Simulation summary

[PW91] B20 CoSi [P213], (001) surface, 8.9 Å film (remark: doubtful: it includes the strain energy of another functional's geometry): surface energy σ = 1.84 J m-2
[DFT (PBEsol)] mercury zinc sulfide (HgZnS₂) [P6₃mc, No. 186], (101̄0) surface, 3.4-Å-thick slab: surface energy σ = 0.24 J m-2
[CHGNet 0.3.0 (machine-learned potential)] strontium palladium oxide (Sr₂PdO₃) [Immm, No. 71], (010) surface, 6.0-Å-thick slab: surface energy σ = 0.70 J m-2
[PET-MAD-S 1.6 (machine-learned potential)] Th-Cd compound ThCd₃ [P6₃/mmc, No. 194], (0001) surface, 4.9-Å-thick slab: surface energy σ = 1.02 J m-2
[DFT (PBEsol)] B3 AlP, (110) surface, 3.9-Å-thick slab: surface energy σ = 0.81 J m-2
[DFT-LDA] Ge₂SeTe [Cm, No. 8], (010) surface, 10.1-Å-thick slab (remark: doubtful: it includes the strain energy of another functional's geometry): surface energy σ = 0.50 J m-2
[PET-OMAD-S (machine-learned potential)] tantalum niobium germanide (Ta₂NbGe₆) [C222, No. 21], (001) surface, 13.5-Å-thick slab: surface energy σ = 1.76 J m-2
[DFT (PBEsol)] scandium aluminum nitride (Sc₃Al₂N₅) [I4/mmm, No. 139], (110) surface, 8.7-Å-thick slab: surface energy σ = 1.14 J m-2
[DFT (PBEsol)] ruthenium sulfide (RuS₂) [Pnnm, No. 58], (100) surface, 9.0-Å-thick slab: surface energy σ = 2.00 J m-2
[PET-OMat-S (machine-learned potential)] cobalt hafnium silicide (Co₂HfSi₂) [I4/mmm, No. 139], (100) surface, 7.4-Å-thick slab: surface energy σ = 2.45 J m-2
[DFT-LDA] tantalum niobium nitride (TaNbN₂) [Imm2, No. 44], (100) surface, 10.1-Å-thick slab (remark: doubtful: it includes the strain energy of another functional's geometry): surface energy σ = 3.99 J m-2
[DFT (PBE)] beta-Ga₂O₃ [C2/m, No. 12], (100) surface, 12.1-Å-thick slab: surface energy σ = 0.47 J m-2
[PW91] InGa5N6 [P31m], (10-10) surface, 14.6 Å film (remark: doubtful: it includes the strain energy of another functional's geometry): surface energy σ = 1.76 J m-2
[DFT-LDA] Ir-Rh-Pd compound IrRhPd₂ [C2/m, No. 12], (010) surface, 8.1-Å-thick slab (remark: doubtful: it includes the strain energy of another functional's geometry): surface energy σ = 2.88 J m-2
[DFT (PBEsol)] alpha-MoSi₂, (001) surface, 3.9-Å-thick slab: surface energy σ = 2.58 J m-2
[PET-OMat-S (machine-learned potential)] CoAl3 [R-3m], (11-20) surface, 8.4 Å film: surface energy σ = 1.35 J m-2